Calculated properties

formula & space group & case & method & remark & result \\
\hline
Rb$_{2}$CaCdF$_{6}$ & Pmc2$_{1}$ & start: r²SCAN & G0W0@r2SCAN & - & minimum over k of E$_{c}$(k) − E$_{v}$(k) in r2SCAN-based G0W0 8.30 eV; G₀W₀/r²SCAN gap difference E$_{g}$(direct) − E$_{g}$(fundamental) 0.30 eV \\
Mn$_{3}$TiN$_{4}$ & Pm$\bar{3}$m & - & r2SCAN meta-GGA & - & formation energy -0.93 eV atom⁻¹ \\
Zn$_{3}$IO$_{6}$ & R3 & - & r2SCAN meta-GGA & - & incompressibility 115 GPa \\
(001)-oriented K$_{2}$ScCuP$_{2}$ surface & P$\bar{4}$m2 & - & HSE06, as a correction to r2SCAN+rVV10 & - & HSE06 ionisation potential (IP) 1.75 eV; EA (HSE06, most stable surface) -0.36 eV \\
CsYSc4Zr2N8 & R-3m & - & r2SCAN meta-GGA & - & calculated density 5.41 g/cm^3; energy above the convex hull of competing phases 51 meV per atom; cohesive energy 6.25 eV atom⁻¹ \\
Al2Te2Se & Cmc21 & - & HSE06 hybrid DFT & - & calculated minimum vertical gap between the valence and conduction bands 2.47 eV; calculated electronic band gap E$_{g}$ with SOC included 2.36 eV \\
Li3Cd28VSe32 & R3 & - & r2SCAN+rVV10 & - & shear modulus G 13 GPa; elastic modulus 36 GPa \\
CsThHf$_{4}$Zr$_{4}$N$_{10}$ & P$\bar{3}$m1 & - & r2SCAN meta-GGA & - & shear modulus G 115 GPa; elastic modulus 289 GPa \\
La$_{23}$MoO$_{26}$(O$_{2}$)$_{11}$ & Pm & - & r2SCAN meta-GGA & - & formation energy -3.09 eV atom⁻¹ \\
Ni$_{3}$Hg$_{2}$Al$_{2}$ & I4/mmm & - & r2SCAN meta-GGA & - & formation energy -0.29 eV atom⁻¹ \\
LiHgAl$_{3}$Si$_{3}$O$_{12}$ & P$\bar{1}$ & - & r2SCAN meta-GGA & - & formation energy -2.80 eV atom⁻¹ \\
Tb3Pd3Ga8 & Imm2 & (121) surface & r2SCAN meta-GGA & - & specific surface energy 1.21 J m⁻² \\
TiV$_{2}$O$_{7}$ & C2/c & - & r2SCAN+U+rVV10 & - & calculated band-gap energy 1.87 eV \\
CaTh$_{2}$Sb$_{3}$ & Immm & - & r2SCAN meta-GGA & - & volume 32.6 Å³/atom \\
KSr5Mn6O18 & P63/mcm & - & r2SCAN+U & - & incompressibility 132 GPa \\
Sc$_{2}$Hf$_{5}$Nb$_{3}$C$_{10}$ & R$\bar{3}$m & - & r2SCAN meta-GGA & - & incompressibility 247 GPa \\
K$_{2}$Mo$_{3}$S$_{4}$ & R$\bar{3}$ & - & r2SCAN meta-GGA & - & incompressibility 27 GPa \\
GdBi$_{7}$MnGe$_{7}$Te$_{20}$ & Cm & - & r2SCAN+rVV10 & - & volume 31.1 Å³/atom \\
Ag$_{7}$ZnMnIn$_{7}$Te$_{12}$Se$_{4}$ & P1 & - & r2SCAN+rVV10 & - & net magnetic moment μ 0.00 Bohr magnetons per atom \\
Hf3TiSi4O16 & P-4m2 & (100) surface & r2SCAN meta-GGA & - & specific surface energy 1.07 J m⁻² \\
MgScVO$_{4}$ & P4$_{1}$22 & - & r2SCAN meta-GGA & - & volume 11.2 Å³/atom \\
Mg4In4SiTe12 & C2 & - & r2SCAN+rVV10 & - & shear modulus G 13 GPa; elastic modulus 34 GPa \\
LiAlC & P4/nmm & - & r2SCAN meta-GGA & - & r2SCAN electronic dielectric constant 6.23 \\
Th$_{4}$RhSn$_{4}$ & P$\bar{4}$3m & - & r2SCAN meta-GGA & - & formation energy -0.65 eV atom⁻¹ \\
Mn10Zn2C5 & C2/m & elements: metals & r2SCAN meta-GGA & - & minimum anti-site pair energy 1.49 eV \\
CsRb2Br2Cl & I4/mmm & - & r2SCAN+rVV10 & - & elongation of the equilibrium crystal habit 1; flatness of the minimum-surface-energy crystal shape 1.04; fraction of the Wulff shape covered by the predominant {hkl} family 66 %; average surface energy γ$_{avg}$ of the Wulff particle 0.16 J m⁻²; formation energy ΔE$_{f}$ for a 5 nm crystallite -2.023 eV atom⁻¹; {001} Wulff area fraction 34 % \\
Bi$_{4}$MgS$_{7}$ & P$\bar{3}$m1 & neutral vacancy on the bismuth sublattice ($\mathrm{V_{Bi}}$) & r2SCAN+rVV10 & - & total magnetic moment change ΔM upon vacancy formation 1 μ_B \\
Hg$_{2}$Zn & P6$_{3}$/mmc & - & r2SCAN+rVV10 & - & calculated density 12.36 g/cm^3; cohesive energy 0.96 eV atom⁻¹; DOS at the Fermi level 0.37 per eV per atom \\
Na2Ru2O7 & Ima2 & (010) surface & r2SCAN meta-GGA & - & specific surface energy 0.29 J m⁻² \\
BaTa$_{24}$Re$_{10}$Ge$_{4}$ & P4/mmm & - & r2SCAN+rVV10 & - & calculated band-gap energy 0.00 eV \\
(112)-oriented LaNiRhGa$_{2}$ surface & P4/nmm & - & RPBE & on (112), next to La and Rh & RPBE dissociative adsorption energy of CH$_{4}$ (adjacent fragments) 0.54 eV \\
orthorhombic calcium metatantalate & - & - & TASK & - & calculated offset of the lowest direct gap above the band gap from the TASK meta-GGA 0.00 eV \\